Computed values

BiCuSeO [#129], -3% biaxial strain in the (110) plane, other dimensions held / vdW-DF (remark: without LO-TO splitting) / top optical phonon: 447 cm⁻¹
ZrSeTe, sheet, +2% uniaxial strain in its plane, at right angles to a shortest lattice vector / WC / density of states within about 0.2 eV of the Fermi level: 0.246 states/eV per atom
alpha-GaN / GGA-PBE / bulk modulus: 183 GPa [measured: bulk modulus 210 GPa (wurtzite, Brillouin scattering)]
HfZrO₄ [#115], +2% biaxial strain in the (001) plane / GGA-PBE / lowest optical phonon at the zone centre (negative if imaginary): -54.84 cm⁻¹ / mean electronic relative permittivity: 5.296